First-principles data

Formula; Space group; Case; Theory; Result
monoclinic Ir2Ni2SiGe3; Pm, no. 6; -; PBEsol; atomic volume 14.0 Å³/atom
hexagonal Ta5Si3; -; -; WC; density of electronic states g(E) within roughly 0.4 eV on either side of the Fermi level 0.616 states/eV per atom
fluorite TiO2; -; -; vdW-DF-cx; total-energy difference E − E_P21/c 213.6 meV/atom
orthorhombic B3NP2; Imm2, no. 44; +3% isotropic strain within the (100) plane; GFN1-xTB (tight binding); "hole eff. mass (directional harmonic avg.) 0.332 m_e; E(ε) − E(0) 28.08 meV/atom; ⟨σ∥⟩ (tension positive) 14.60 GPa"